Simulation summary

barium beryllium silicide BaBeSi in Pnma
functional: LDA
ΘD (elastic): 252.8 K